DFT results

Calculations on a vacancy of Ga in zinc-blende GaSb (space group F-43m) (net spin 2 μB at charge -1 and 1 μB at charge -2) with HSE06 (remark: the spin is unsure) yield a mass-weighted displacement ΔQ between the charge states (-1/-2) of 2.46 amu^½ Å and a largest displacement of an atom between the charge states (-1/-2) of 0.08 Å.
With r2SCAN+rVV10, we obtain for the reaction Si-Si + HBr → Si-Br + H-Si of one molecule with one Si-Si bond in non-crystalline SiOₓ of composition x = 1.75 (Si40O70 cell) (at one 2.37 Å bond picked for a low transition state, with the attacked Si bonded to 3 O and 1 Si, and the leaving Si to 3 O and 1 Si at angles of 107°, 110° and 112° to the bond, in the product) (remark: the glass is a bond-switching model) a Bader charge of the attacked Si of 3.14 e, a Bader charge of the leaving Si of 3.13 e, a Bader charge of the molecule's Br of -0.69 e and a Bader charge of the transferred H of -0.68 e.